First-principles data

Calculations on gaseous Hf(SiCl3)Cl3⁻ (doublet, anion of: trichloro(trichlorosilyl)hafnium) with ωB97X-D3(BJ) yield a largest chlorine–hafnium–silicon bond angle of 125 degrees.